With r²SCAN, we obtain for a neutral chromium-on-iron antisite in Cr2FeGaN (chromium iron gallium nitride) (P4/mmm, No. 123) (calculated in a cell of 30 atoms) (remark: doubtful: the cell may not be fully relaxed) a density of states within about 0.4 eV of the Fermi level of 0.673 states/eV per atom and a spin polarisation near the Fermi level of -8.50 %.

Calculations on Hf3Si (hafnium silicide) (Pm-3n, No. 223) with r²SCAN yield a density of states within about 0.4 eV of the Fermi level of 1.018 states/eV per atom.

With LDA, we obtain for intermetallic BaSrZn2Sn2 (P-3m1, No. 164) a density of states within about 0.4 eV of the Fermi level of 0.254 states/eV per atom.

Calculations on a neutral titanium-on-bismuth antisite in intermetallic TiPd6Bi (P4/mmm, No. 123) (calculated in a cell of 32 atoms) with GGA-PBEsol yield a density of states within about 0.4 eV of the Fermi level of 0.471 states/eV per atom.